crystal	space group	case	functional	change of the net moment by a vacancy [μB]
AlSiTe	#166	neutral Vac_{Al}	r2SCAN+rVV10	0.00